DFT results

crystal; space group; system; theory; remark; result
monoclinic ScBiO4; P2/c; -; r2SCAN; -; "density 6.97 g/cm³; signed distance to the hull of all other phases (positive above) 23 meV/atom; energy of cohesion 5.08 eV atom⁻¹"
HfO2 with an O vacancy on a threefold site next to Ti (Δμ(O) = −4 eV); -; -; VASP (PBEsol, Makov-Payne); -; "structural relaxation energy associated with the first electron 0.955 eV; E_opt of the first trapped electron 2.40 eV; binding energy 0.485 eV"
carbon-doped hBN (C replacing B at (0,0), (1,1), (2,0) and N at (0,-1), (0,0), (1,1)) subjected to (+1, 0)% strain; -; -; our DFT code (PBE); -; "E_ZPL 1.755 eV; Huang–Rhys vibronic coupling parameter S 2.44; Stark dipole Δμ 15.2 D; triplet energy relative to the ground state 1.36 eV"
orthorhombic Mg4NdCa2Ge4; Imm2; -; r2SCAN; -; formation energy -0.59 eV atom⁻¹
orthorhombic Pb2TlO2Br; Cmcm; -; HSE06+D3; -; formation energy -0.92 eV atom⁻¹
tetragonal Pb4Pt; P4/nbm; -; PBE; -; magnetization M 0.00 μB/atom
cubic-phase GaN containing 10^15 magnesium atoms/cm³ and 10^19 indium atoms/cm³, grown in 10^0 bar of hydrogen at 1050 °C (anion share 1) and subsequently heat-treated at 1050 °C; -; -; VASP (PBEsol with hybrid band edges); hydrogen from H2 or its compound with the anion, whichever gives it the lower chemical potential; acceptor transition level relative to the VBM 0.127 eV
Ge, doped with 10^20.55 cm⁻³ Ga, grown at 900 °C; -; -; VASP (PBEsol); in holes, at the solubility limit; log10 of the doping limit in cm⁻³ 20.96
hexagonal Ni2SbTe2; P63/mmc; -; r2SCAN; -; magnetization M 0.00 μB/atom
rhombohedral KB2F7; R-3; -; r2SCAN; -; theoretical electronic band gap 9.10 eV
hexagonal ScCuSe2; P63mc; -; r2SCAN; -; theoretical electronic band gap 0.84 eV
Li3NpO5; Cmcm; -; r²SCAN+rVV10; -; "density 5.11 g/cm³; energy of cohesion 5.12 eV atom⁻¹"
tetragonal CrCuO4; I-4; -; r²SCAN+U; the magnetic order is undecided; magnetization M 0.17 μB/atom
tetragonal Ir2BaGeSi; I4mm; -; r2SCAN; -; volume 20.9 Å³/atom
hexagonal TaMgAsS; P63mc; spin-paired calculation; r2SCAN; -; formation energy -0.87 eV atom⁻¹
tetragonal Pt2SrSi2; P4/nmm; -; r2SCAN; -; "density 9.68 g/cm³; signed distance to the hull of all other phases (positive above) 26 meV/atom; energy of cohesion 5.47 eV atom⁻¹; electronic density of states at the Fermi level N(E_F) 0.42 per eV per atom"